CaIr₂Ga₂ [I4/mmm] by DFT-r2SCAN → mean Bader charge (Ca) 1.46 e, mean Bader charge (Ir) -1.27 e, mean Bader charge (Ga) 0.54 e
SrMgPd4Sb2 [R-3m] by DFT-r2SCAN → plasma frequency 4.41 eV, rms Fermi velocity 6.05 ×10⁵ m/s, resistivity times mean free path 17.2 ×10⁻¹⁶ Ω m², lowest plasma frequency 1.61 eV, highest plasma frequency 5.28 eV, resistivity times mean free path along best axis 12.6 ×10⁻¹⁶ Ω m²